First-principles data

1. (001)-oriented Ta₂AgNaO₆ surface (C2/m): r²SCAN specific surface energy 0.7 J/m^2
2. Ti₁₆Fe₁₂Ca₃LiO₄₈ (Cm): r²SCAN+U volume 10 Å3/atom
3. RuMg₁₅S₁₆ (Im-3m): r²SCAN+rVV10 bulk modulus K 85 GPa
4. monoclinic WCdSr₂O₆: r²SCAN density 6.90 g/cc, signed distance to the hull of all other phases (positive above) -6 meV/atom, crystal binding energy relative to isolated atoms 5.60 eV/atom
5. LaTeI (Pnma): r²SCAN+rVV10 density 5.64 g/cc, signed distance to the hull of all other phases (positive above) 32 meV/atom, crystal binding energy relative to isolated atoms 4.53 eV/atom
6. Rh₆RuMg₄P₆ (Im-3m): PBEsol density 7.04 g/cc, signed distance to the hull of all other phases (positive above) -19 meV/atom, total density of states (TDOS) at E_F 0.22 per eV per atom
7. Bi2CuO4 (P4/ncc): r²SCAN+U heat of formation -1.2 eV/atom
8. VHgAgO₄ (Pnma): HSE06 calculated bandgap 3.1 eV
9. (100)-oriented Al₁₂Hg₄Mg₁₃ surface (I-43m): r²SCAN electron work function 4.1 eV
10. (01-1)-oriented FeLiB₂O₅ surface (P-1), on: anion: r²SCAN+U adsorption energy of atomic hydrogen on a surface anion -1.06 eV
11. NiPdF6 (R-3): r²SCAN+U heat of formation -1.8 eV/atom
12. ordered In₀.₅Al₀.₅F₂ (I4/mcm): r²SCAN volume 14 Å3/atom
13. Ni₆GeB₂ (Immm): r²SCAN shear modulus G 78 GPa, E 209 GPa
14. CoMoSi (Ama2): r²SCAN volume 12 Å3/atom
15. (100)-oriented Ga₂CoSc₅ surface (Pbam): r²SCAN specific surface energy 1.3 J/m^2
16. TiHf₃Li₈N₈ (P3m1): r²SCAN volume 10 Å3/atom